| crystal | case | theory | result |
|---|---|---|---|
| TS of the protolysis Al(CH3)F2(g) + HF(g) → AlF3(g) + CH4(g) | singlet-state reaction | ωB97X-D3(BJ) | forming H–C bond length 1.60 Å; H–C Mayer bond order (forming bond) 0.28 |
| reactant complex (RC) for Ga(CH3)3 + CH3C(O)OH → Ga(CH3C(O)O)(CH3)2 + CH4 (protolysis, gas phase) | spin multiplicity 1 | ωB97X-D3(BJ) | separation of the hydrogen and carbon atoms between which the reaction forms a bond 2.05 Å; Mayer bond order (MBO) of the H–C bond created during the reaction 0.10 |
| TS of the protolysis In(CH3)3(g) + CH3CH2OH(g) → In(CH3CH2O)(CH3)2(g) + CH4(g) | singlet-state reaction | ωB97X-D3(BJ) | forming H–C bond length 1.44 Å; H–C Mayer bond order (forming bond) 0.47 |
| reactant-side complex (gas-phase protolysis, Zn(C2H5)(OH) + H2O → Zn(OH)2 + C2H6) | spin multiplicity 1 | ωB97X-D3(BJ) | separation of the hydrogen and carbon atoms between which the reaction forms a bond 4.01 Å; Mayer bond order (MBO) of the H–C bond created during the reaction 0.00 |